Calculated properties

compound; space group; system; method; result
AuMgCaSi₂; I-4m2; -; AM05; electronic density of states near the Fermi level (within about 0.2 eV) 0.208 states/eV per atom
LaAsO₄; I4₁/amd; -3% biaxial strain in (001), no Poisson relaxation; GGA-PBEsol; mean in-plane stress (negative in compression) -8.952 GPa